Computed values

| Crystal | Symmetry | Theory | Shear modulus (Hill average) [GPa] | Young's modulus (Hill average) [GPa] | Poisson's ratio (Hill average) | Longitudinal speed of sound in a polycrystal [km/s] | Transverse speed of sound in a polycrystal [km/s] | Elastic Debye temperature [K] |
|---|---|---|---|---|---|---|---|---|
| Cd₄SSe₂Te | Amm2 | DFT-LDA | 15.79 | 43.17 | 0.367 | 3.643 | 1.671 | 184.2 |